Calculated properties

| Compound | Symmetry | System | Theory | Remark | Local spin population from Voronoi analysis [electrons] |
|---|---|---|---|---|---|
| ferroelectric orthorhombic HfO₂ | - | Ti_Hf–Y_Hf pair, charge 0, spin 1/2, about C1 symmetry, nucleus: Hf with 7 O at 2.03 to 2.25 Å, 2.25 Å from the atom with the most spin | r2SCAN on HSE06 geometries | a lower, rearranged state exists; the electron may be partly the host's own | -0.005 |
| 4H-SiC | P6₃mc | substitutional P impurity at the Si site next to a substitutional vanadium impurity at the Si site, 4H polytype, charge 0, spin 1, on the quasi-cubic site of Si and the quasi-cubic site of Si, about C1 symmetry, nucleus: Si with 4 C at 1.83 to 1.93 Å, 3.08 Å from the atom with the most spin | PBEsol on HSE06 geometries | - | 0.014 |